Computed values

Crystal; Space group; System; Functional; Remark; Result
calcite-type VBO3; R-3c; temperature: 300; Boltzmann equation in the hybrid HSE06; without scattering by spins; "average lattice thermal conductivity at 300 K (HSE06) 33.8 W/mK; lowest directional lattice thermal conductivity at 300 K from the Boltzmann transport equation with HSE06 32.16 W/mK; ratio of largest to smallest principal lattice thermal conductivity at 300 K from the phonon Boltzmann equation at the HSE06 level 1.07"
CdV4O11; Cmcm; -; DFT-r2SCAN; -; "D_calc 3.62 g/cc; energy relative to the most stable decomposition products 17 meV atom⁻¹; cohesive energy 5.55 eV atom⁻¹"
PON; I-43m; -; a learned potential, at 300 K with vibrations, on a structure that the potential relaxed and DFT didn't; -; volume at 300 K from a machine-learned potential including vibrational effects 17.80 Å^3/atom
BaAlSi; P-6m2; -; DFT-r2SCAN; -; "principal component of the electric field gradient at the aluminum nucleus 0.42 10²¹ V/m²; EFG asymmetry parameter η at Al 0.00; ²⁷Al quadrupolar coupling constant 1.47 MHz"